TlCsI4 (space group P2_1/c) by r²SCAN+rVV10 → effective electron mass at 5° to the ab-plane normal 0.41 m_e, electron effective mass at 5° from the a axis 0.97 m_e, effective electron mass in the b direction 1.9 m_e
HgAsP (space group P1) by r2SCAN meta-GGA → effective electron mass at 4° to the c direction 0.16 m_e, electron effective mass at 4° from [1−10] 0.45 m_e, electron effective mass at 23° from [110] 1.5 m_e